Simulation summary

HSE06 predicts that K3InBr4 (space group I4/mmm) has a lattice constant a of 6.668 Å, a lattice constant c of 13.37 Å, a density of 3.082 g/cm³, a mean distance to the nearest neighbour of 3.331 Å and a mean distance from K to its 6 nearest neighbours of 3.335 Å. rMS-RPBEl gives hexagonal intermetallic BaPtCu (space group P-6m2, no. 187) a density of states within about 0.4 eV of the Fermi level of 0.422 states/eV per atom. GGA-PBEsol predicts that a neutral Co interstitial in LaYCo2 (space group Amm2) (28-atom cell) has a largest shift of a host atom of 0.447 Å. GGA-PBEsol gives Eu substituting for Sr (next to 4 Rh and 4 Si) in Sr2Rh2GeSi (space group P4mm) (1 in 8) a substitution energy of -0.17 eV. PBEsol+D3(BJ)-ATM gives the (010) surface plane of orthorhombic potassium sodium phosphide (KNa2P) (space group Pmmn, no. 59) (film thickness 6.4 Å) a surface energy of 0.55 J/m2. r²SCAN predicts that the neutral rhodium vacancy (site 1 of 3) in orthorhombic scandium rhodium germanide (Sc6Rh5Ge) (space group Immm, no. 71) (24-atom supercell, elemental reference states) has a formation energy of 1.91 eV. PET-OMat-S+D3(BJ) (machine-learned potential) predicts that triclinic AlGa4N3As2 (space group P1, no. 1) has a longitudinal speed of sound in a polycrystal of 6.165 km/s, a transverse speed of sound in a polycrystal of 3.597 km/s and an elastic Debye temperature of 480.7 K. r²SCAN gives nitrogen-site carbon (site 1 of 2) in hexagonal zirconium aluminum nitride (Zr4AlN3) (space group P63/mmc, no. 194) (1 in every 18 substituted) a lattice constant a of 3.243 Å, a lattice constant c of 25.04 Å, a mean distance from the doped site to its 6 nearest neighbours of 2.305 Å and a change in volume per atom of 0.277 %. OFR2 predicts that a neutral Ti-on-Mg antisite in Mg2TiSn (space group P4/mmm) (32-atom cell, from the pure elements) (remark: doubtful: it includes the strain energy of another functional's geometry) has a formation energy of 0.00 eV. GGA-PBEsol gives a thin film exposing the (110) face of intermetallic Ta3Pt4 (thickness ≈ 7 Å, Mo substituted for the outermost Ta) a work function of 4.96 eV. r2SCAN+rVV10 gives Mn substituting for Ni (site 2 of 4) in Sc3Ni7P4 (space group C2/m) (1 in 14) (remark: doubtful: it includes the strain energy of another functional's geometry) a substitution energy of 0.16 eV. r²SCAN predicts that the neutral nickel vacancy in rhombohedral intermetallic Rh2NiAl4 (space group R-3m, no. 166) (28-atom supercell, elemental reference states) has a formation energy of 1.55 eV. HSE06 gives arsenic-site aluminum (4-fold site) in monoclinic yttrium copper arsenide (YCuAs2) (space group C2/m, no. 12) (1 in every 16 substituted) (remark: doubtful: the cells may differ in a second way, such as a distortion that only some of them made, so their differences needn't come from the stated change) a substitution energy of 2.39 eV. r2SCAN+D3(BJ) gives the neutral selenium vacancy (next to 3 Sn) in hexagonal tin zinc selenide (SnZnSe2) (space group P63mc, no. 186) (32-site supercell) a mean outward shift of the defect site's first shell of neighbours of 0.453 Å and a largest shift of a host atom of 0.477 Å. PET-OMat-S (machine-learned potential) predicts that tetragonal La3GeN (space group P4/mbm, no. 127) has a bulk modulus of 70 GPa. MN15 gives trigonal ordered Ga0.5Al0.5As0.625Sb0.375 (space group P3m1, no. 156) a calculated widest gap near the Fermi level of 1.919 eV and a calculated gap between filled and empty levels of 1.919 eV. r2SCAN+SOC predicts that a neutral Pd vacancy (site 6 of 7) in PtPd14Bi (space group Amm2) (32-atom cell) has a density of states within about 0.4 eV of the Fermi level of 1.410 states/eV per atom. GGA-PBEsol gives monoclinic intermetallic SrRh2Bi2 (space group P21/m, no. 11) a volume of 23.7 Å³/atom. HISS gives orthorhombic ordered In2BiSe0.75S0.25 (space group C222, no. 21) a calculated band gap of 0.00 eV. r2SCAN+rVV10 gives tungsten-site hafnium in wolframite NiWO4 (1 in every 4 substituted) (remark: not the ground state) a net spin moment of the cell of 6 μB and a largest spin moment on one atom of 1.504 μB. HSE06 predicts that hexagonal titanium vanadium aluminum nitride (Ti2V2AlN3) (space group P63/mmc, no. 194) has an elastic constant C33 of 437.0 GPa, an elastic constant C44 of 135.9 GPa and a Poisson's ratio (Hill average) of 0.236. HISS+SOC gives a sheet of Mo2STe3 (space group C2/m) (2 layers) an ionization energy of 4.79 eV. optB88-vdW gives iodine-site bromine (2-fold site) in a sheet of ScOI (25% Br doping) (remark: doubtful) an electron affinity of 4.24 eV. HISS gives the (11-20) surface plane of rhombohedral cobalt rhodium fluoride (CoRhF6) (space group R-3, no. 148) (film thickness 7.4 Å) (remark: doubtful: this k-mesh is coarse for a metal) an electron affinity of 7.20 eV. AM05 gives triclinic intermetallic AgAuAl2 (space group P-1, no. 2) a density of states within about 0.4 eV of the Fermi level of 0.222 states/eV per atom. r²SCAN predicts that rhodium-site copper in cubic intermetallic RhPd7 (space group Fm-3m, no. 225) (1 in every 4 substituted) (remark: doubtful: it includes the strain energy of another functional's geometry) has a substitution energy of -0.33 eV. HSE06 gives Pb substituting for Ga (site 4 of 5) in In3Ga5P7As (space group Pmm2) (1 in 10) (remark: doubtful: it includes the strain energy of another functional's geometry) a substitution energy of 2.22 eV. r2SCAN+SOC predicts that tetragonal intermetallic VWCr2 (space group P4/mmm, no. 123) has a density of states within about 0.4 eV of the Fermi level of 0.592 states/eV per atom. GGA-PBEsol predicts that Rb substituting for Ba in BaTiBi3 (space group P63/mmc) (1 in 6) has a substitution energy of 1.52 eV. HSE12s predicts that orthorhombic intermetallic PdAu4Al (space group Amm2, no. 38) has a density of states within about 0.4 eV of the Fermi level of 0.278 states/eV per atom. GGA-PBEsol gives Lu4HfN4 (space group I4/m) a density of states within about 0.4 eV of the Fermi level of 0.316 states/eV per atom. HSE06 gives the neutral yttrium vacancy in tetragonal YBiO2F2 (space group P-4m2, no. 115) (24-atom supercell, elemental reference states) (remark: doubtful: it includes the strain energy of another functional's geometry) a formation energy of 10.57 eV.